Computed values

[Cu(C6H4N3)(H2O)] in water, linear, singlet, ligand bound by 1 ring N; ligand, in any protonation state: benzotriazole by B3LYP-D4/C-PCM with no outer waters → Cu–N_ring bond distance 1.868 Å, Cu–O(water) bond distance 1.922 Å
[Cu(C2H3N3)(H2O)5]²⁺(aq), octahedral, doublet, ligand bound by 1 ring N, protonated at ring N; ligand, in any protonation state: 1,2,3-triazole by B3LYP-D4/C-PCM with no outer waters → Cu–N_ring bond distance 1.985 Å, shortest copper–water bond length 2.017 Å, length of the longest copper–water bond 2.315 Å
aqueous species Cu(C7H6N2)(H2O)2⁺, distorted T-shaped, singlet, ligand bound by 1 ring N, protonated at ring N; ligand, in any protonation state: benzimidazole by B3LYP-D4/C-PCM with no outer waters → Cu–N_ring bond distance 1.906 Å, shortest copper–water bond length 1.979 Å, length of the longest copper–water bond 2.304 Å